First-principles data

Task: estimate the r2SCAN+rVV10 result for Ti(HPO3)2 (space group P-3m1).
Answer: magnetic moment per atom 0.00 μB/atom

Task: estimate the HSE06, with the vacuum from r2SCAN+rVV10 result for a (001)-oriented surface of SrCd2Br6 (space group C2/m).
Answer: HSE06-calculated ionization energy (IE) 8.00 eV and EA (HSE06) 3.88 eV